Calculated properties

r2SCAN gives cubic caesium hexafluorosilicate (Fm-3m) a cesium p-band centre (occupied states only) of -4.03 eV and an energy gap from the top of the Cs p band up to the bottom of the F p band of -1.54 eV.